r2SCAN meta-GGA run on Ca4MgAg [#216] finished: 4d-projected electron count per Ag site in the occupied bands = 9.9, occupied Ag 4d band centre relative to E_F = -5.17 eV